Calculated properties

compound; symmetry; case; theory; remark; result
hexagonal Al₃FeTi₂; P6₃/mmc, #194; -; PBEsol+SOC; -; net magnetic moment 0.02 μB/atom
YZrBi; P4/nmm; (100) surface, 10.8 Å film; N12; doubtful: it includes the strain energy of another functional's geometry; surface energy 1.36 J/m2
tetragonal AgCuPd₄Sc₆; I4/mmm, #139; -; TM; doubtful: it includes the strain energy of another functional's geometry; energy of mixing from Sc3Pd2Cu and Sc3Pd2Ag in the P4/mmm structure 6.952 meV/atom
Fe2PtNi; I4/mmm; (100) surface, 5.5 Å film; PBEsol; -; net magnetic moment 1.75 μB/atom
tetragonal Na₂K₂SSe; P4mm, #99; neutral Se antisite on the S site (Se_S), periodic cell with 48 atoms; PBEsol; -; "calculated widest gap near the Fermi level 2.195 eV; calculated gap between filled and empty levels 2.195 eV"
Ru₂TiSi; -; (110)-cut slab, roughly 15 Å in thickness, outermost Si sites occupied by Ge; HSE06; -; density of states within about 0.2 eV of the Fermi level 0.188 states/eV per atom
monoclinic Ni₃Pt₂Ir₂; C2/m, #12; -; HISS; -; calculated band gap 0.00 eV
Mg6SSe5; C2/m; (010) surface, 17.2 Å film; PBEsol; -; surface energy 0.80 J/m2